CrMnSe4 (P2/m), sheet, 1 layer | rVV10 | density of states within about 0.2 eV of the Fermi level: 0.436 states/eV per atom | spin polarisation near the Fermi level: 76.56 % | largest spin moment on one atom: 2.975 μB
Ba2ZnAl (R3m), (11-20) surface, 8.9 Å film | DFT-HSE06 | density of states within about 0.2 eV of the Fermi level: 0.903 states/eV per atom